formula  symmetry  method  auxiliary-field QMC cohesive energy E_coh [eV per atom]  fraction of the cohesive energy due to electron correlation [%]  measured
ZnAlON  Pmn2_1  AFQMC on cohesion (with the RPA's size correction)  4.878  36  -
AlSb  F-43m  AFQMC on cohesion (with the RPA's size correction)  3.492  47  cohesive energy 3.3 eV per atom (zincblende)
aluminum orthoarsenate  I-4  AFQMC on cohesion (with the RPA's size correction)  5.17  39  -
CdBeGe2N4  I-4  AFQMC on cohesion (with the RPA's size correction)  4.341  50  -
AgCd2InSe4  I-42m  AFQMC on cohesion (with the RPA's size correction)  2.91  43  -
Ba3In2O5F2  I4/mmm  AFQMC on cohesion (with the RPA's size correction)  4.96  37  -
zinc-blende magnesium monosulfide  -  AFQMC on cohesion (with the RPA's size correction)  3.985  27  MgS (Fm-3m): cohesive energy 739 kJ/mol (heats of formation)
ordered Sr0.25Ca0.75O  Pm-3m  AFQMC on cohesion (with the RPA's size correction)  5.401  34  -